Simulation summary

AgAl3 (space group P4/mmm), -3% biaxial strain in the (001) plane by DFT-LDA → strain energy per atom 19.51 meV/atom, average in-plane stress (tensile positive) -7.108 GPa
Ti<sub>3</sub>Nb<sub>2</sub>Al<sub>3</sub> (space group P6<sub>3</sub>/mcm), +0.75% equibiaxial strain in (10-10) by PET-MAD-S 1.6 (machine-learned potential) → strain energy per atom 1.147 meV/atom, average in-plane stress (tensile positive) 1.470 GPa
HfZr<sub>2</sub>TiO<sub>8</sub> (space group P-42m), +1.5% equibiaxial strain in (001) by GGA-PBE → strain energy per atom 5.395 meV/atom, average in-plane stress (tensile positive) 5.380 GPa
Pb<sub>2</sub>HfTiO<sub>6</sub> (space group Fm-3m), +1.5% equibiaxial strain in (001) by r²SCAN → strain energy per atom 6.358 meV/atom, average in-plane stress (tensile positive) 5.300 GPa
Ge<sub>3</sub>Si<sub>3</sub>N<sub>8</sub> (space group C2), +1.5% equibiaxial strain in (001) by MACE-MPA-0 (machine-learned potential) → strain energy per atom 6.494 meV/atom, average in-plane stress (tensile positive) 6.307 GPa
ZrCo<sub>6</sub>Ge<sub>3</sub>Si<sub>3</sub> (space group P-6m2), +1.6% [1-100] uniaxial strain, lateral dimensions fixed by MACE-MPA-0 (machine-learned potential) → strain energy per atom 2.936 meV/atom, uniaxial stress σ (positive in tension) 4.535 GPa
Ti (space group Fm-3m), +1.5% equibiaxial strain in (110) by EAM (force field) → strain energy per atom 5.082 meV/atom, average in-plane stress (tensile positive) 3.054 GPa
InGa<sub>3</sub>S<sub>4</sub> (space group P3m1), +3% [1-100] uniaxial strain, lateral dimensions fixed by DFT-LDA → strain energy per atom 6.291 meV/atom, uniaxial stress σ (positive in tension) 3.032 GPa
FePtNi<sub>6</sub> (space group Fm-3m), -1% equibiaxial strain in (111) by MACE-MPA-0 (machine-learned potential) → strain energy per atom 3.333 meV/atom, average in-plane stress (tensile positive) -4.655 GPa
GeSi<sub>4</sub> (space group R3m), +0.75% equibiaxial strain in (0001) by Tersoff (force field) → strain energy per atom 1.487 meV/atom, average in-plane stress (tensile positive) 1.534 GPa
In<sub>8</sub>P<sub>3</sub>As<sub>5</sub> (space group Pm), +1% equibiaxial strain in (001) by PET-OMat-S+D3(BJ) (machine-learned potential) → strain energy per atom 2.031 meV/atom, average in-plane stress (tensile positive) 1.159 GPa
NdZnSbO (space group P4/nmm), -0.75% equibiaxial strain in (001) by MACE-MPA-0 (machine-learned potential) → strain energy per atom 0.988 meV/atom, average in-plane stress (tensile positive) -1.018 GPa
Nb<sub>2</sub>VN<sub>3</sub> (space group C2/m), +2% equibiaxial strain in (001) by PET-OMat-S (machine-learned potential) → strain energy per atom 13.45 meV/atom, average in-plane stress (tensile positive) 10.21 GPa
SiO<sub>2</sub> (space group Pna2<sub>1</sub>), +3.6% [010] uniaxial strain, lateral dimensions fixed by non-SCC DFTB (tight binding) → strain energy per atom 2.705 meV/atom, uniaxial stress σ (positive in tension) 1.741 GPa
RbZn4As3 (space group P4/mmm), -1.6% uniaxial strain along [110] by CHGNet 0.3.0+D3(BJ) (machine-learned potential) → strain energy per atom 0.598 meV/atom, uniaxial stress σ (positive in tension) -0.523 GPa
rock-salt SnTe (space group Fm-3m), +2.25% equibiaxial strain in (0001) by r²SCAN → strain energy per atom 5.212 meV/atom, average in-plane stress (tensile positive) 1.308 GPa
Ga2AlP3 (space group P3m1), +3.6% shear strain between [11-20] and [1-100] by PET-OMAD-S (machine-learned potential) → strain energy per atom 4.008 meV/atom, tangential stress 1.749 GPa
orthorhombic LuCrO<sub>3</sub>, ε<sub>biax</sub> = +3% in the (001) plane, all other strains zero by PET-OMat-S (machine-learned potential) (remark: not the ground state) → strain energy per atom 25.24 meV/atom, average in-plane stress (tensile positive) 11.42 GPa
rock-salt TiN, +1.5% equibiaxial strain in (001) by PET-MAD-S 1.6 (machine-learned potential) → strain energy per atom 7.722 meV/atom, average in-plane stress (tensile positive) 8.331 GPa
Ge<sub>5</sub>Si<sub>3</sub> (space group P3m1), +0.5% equibiaxial strain in (0001) by PET-MAD-S 1.6 (machine-learned potential) → strain energy per atom 0.563 meV/atom, average in-plane stress (tensile positive) 0.838 GPa
KNa<sub>2</sub>Cl<sub>3</sub> (space group Immm), +3% axial strain in the [100] direction by AM05 → strain energy per atom 2.020 meV/atom, uniaxial stress σ (positive in tension) 0.813 GPa
CoNi3Ge2Si2 (space group Pm), +4.5% biaxial strain in the (001) plane, other dimensions held by PET-MAD-S 1.6 (machine-learned potential) → strain energy per atom 51.11 meV/atom, average in-plane stress (tensile positive) 13.22 GPa
MgTaNbO6 (space group P-421m), -1.2% biaxial strain in the (001) plane by PET-OMat-S (machine-learned potential) → strain energy per atom 3.255 meV/atom, average in-plane stress (tensile positive) -3.722 GPa
InGaPSb (space group P3m1), ε<sub>biax</sub> = +1% in the (0001) plane, all other strains zero by GGA-PBEsol → strain energy per atom 2.244 meV/atom, average in-plane stress (tensile positive) 1.383 GPa